Formula  System  Theory  Remark  Carbon 1s initial-state chemical shift in binding energy, referenced to the perfect lattice and averaged over the 2 atoms in the lower-valued of 2 distinct sets lying 2.6 Å from the centre of the defect [eV]  Carbon 1s initial-state chemical shift in binding energy, referenced to the perfect lattice and averaged over the 2 atoms in the higher-valued of 2 distinct sets lying 2.6 Å from the centre of the defect [eV]  ΔEB(C 1s) w.r.t. perfect bulk (initial-state approx., 1 atom, 3.4 Å from defect center) [eV]  C 1s binding-energy shift from the defect-free crystal in the initial-state approximation (average of 2 atoms 4.0 Å from the defect center) [eV]
4H-carborundum  (O_{i}–Si_{C}) defect complex, 4H polytype, charge -2, on the C site with 4 Si at 1.88 to 1.90 Å  r²SCAN  such values missed their lab check  -1.45  -1.10  -1.44  -0.56